{"compound": "calcite (calcium carbonate)", "method": "r²SCAN", "shear modulus G [GPa]": 34, "Young modulus [GPa]": 89, "lab value": "shear modulus 31.8 GPa, Young's modulus 84.3 GPa (calcite)"}
{"compound": "Ti5W3In2", "space_group": "P4/mmm", "method": "r²SCAN", "ΔHf [eV per atom]": -0.1}
{"compound": "hexagonal In3As5F12", "space_group": "No. 186", "system": "start: HSE06", "method": "G₀W₀@HSE06", "smallest direct quasiparticle gap from G0W0 on top of HSE06 [eV]": 4.08, "G0W0 offset of the lowest direct gap above the band gap (HSE06 starting point) [eV]": 0.04}
{"compound": "tetragonal Nb2MnO3", "space_group": "No. 123", "method": "SCAN", "D_calc [g/cm³]": 6.76, "density of states at the Fermi energy [per eV per atom]": 0.19}
{"compound": "cubic Ta4Si3", "space_group": "No. 220", "system": "(110) slab", "method": "r²SCAN", "γ_surf [J/m2]": 2.0}
{"compound": "monoclinic Fe2SrSiO5", "space_group": "No. 11", "method": "r2SCAN+U", "atomic volume [Å^3/atom]": 13}
{"compound": "tetragonal Fe4TiSi3", "space_group": "No. 123", "system": "(112) slab, spin polarisation off", "method": "r²SCAN", "γ_surf [J/m2]": 2.6}
{"compound": "V5Mn2Zn3", "space_group": "P6/mmm", "method": "r²SCAN", "D_calc [g/cm³]": 6.56, "energy relative to competing phases [meV per atom]": 207, "E_coh per atom [eV per atom]": 3.36, "density of states at the Fermi energy [per eV per atom]": 0.61}